Calculated properties

bare W(110) slab, tetrakis(tert-butoxo)hafnium adsorbed on a full inhibitor layer of acetylacetone (enol) (bound by Hacac → C5H7O2* + ½ H2; 2.7 per nm²), less one molecule per cell,, in-plane cell area 1.48 nm² by r2SCAN+rVV10 => shortest distance from the molecule's H to the surface's W 2.89 angstrom, h(Hf) of the precursor above the uppermost heavy atom of the unperturbed layer 3.4 angstrom, net Bader charge of the adsorbed molecule -0.05 e